V3NbAl2N2 (P3m1)
functional: PBEsol+DMFT
largest persistent d-electron local moment in the paramagnet: 0.357 μB
highest instantaneous on-site magnetic moment of the d electrons: 1.889 μB
quasiparticle mass enhancement factor m*/mb: 1.336

MnPt₂Zr (P4/mmm)
functional: SCAN+rVV10
V/N: 16 Å^3/atom

C₃LuN₆Sc (R3)
functional: PBEsol
threshold energy for strong absorption (10 per micrometer): 3.250 eV
589 nm reflectivity: 16.55 %
n(589 nm): 2.372
k (589 nm): 0.000
n(193 nm): 1.690
k (193 nm): 1.302

Ti2MoRh (Fm-3m)
functional: OFR2
D(E) averaged from about 0.2 eV below to about 0.2 eV above EF: 0.910 states/eV per atom
average band velocity magnitude at EF: 3.591 10⁵ m/s

Ga₂In₄SSe₅ (P3m1), -1.2% [11̄00] uniaxial strain
functional: HSE06+D3
calculated Eg (direct): 1.436 eV

GeLuZn (P6₃/mmc)
functional: SevenNet-l3i5 (machine-learned potential)
remark: without LO-TO splitting
top zone-centre optical mode: 237 cm^-1

Au₂Cu₂In₃Sn (Pmm2)
functional: r2SCAN
lattice parameter along the a axis: 3.683 Å
lattice constant b: 4.150 Å
c-axis length: 10.24 Å
mass per unit volume: 10.44 g/cm3
average distance from each atom to its closest neighbor: 2.711 Å

Al₇As₃Bi₄ (R3m)
functional: HSE06
calculated energy gap: 0.2 eV